Computed values

RbCaLaBr6 [P-31c] by r2SCAN+rVV10 → calculated smallest direct band-gap energy E$_g$,dir 4.55 eV
KNb$_5$O$_{13}$ [Pbcm, orthorhombic] by DFT-r2SCAN → calculated smallest direct band-gap energy E$_g$,dir 3.03 eV
Y2MgCoO6 [P21/c] by DFT-HSE06 → calculated smallest direct band-gap energy E$_g$,dir 2.87 eV
Br$_4$CoTl [P$\bar{1}$, triclinic] by DFT-HSE06 → calculated smallest direct band-gap energy E$_g$,dir 0.49 eV